Computed values

formula	system	method	geometric slab thickness excluding atomic radii [angstrom]	minimum interatomic distance [angstrom]
delta-H₂Ti(111) slab	7.7 Å film	PBE	6.868	1.907